fluorinated bixbyite Y₂O₃(111) surface (3.1 bridging F/nm²), surface Y atom (bonded to 4 O and 2 F; 1.0 Å below the surface's top heavy atom; one of 3 alike) by HSE06 ΔSCF on r2SCAN+rVV10 geometries (remark: its lab check passed, but had no case like this; less sure for a transition metal in a compound) => core-level Y 3d5/2 binding-energy shift (relative to the substrate's own line) 0.78 eV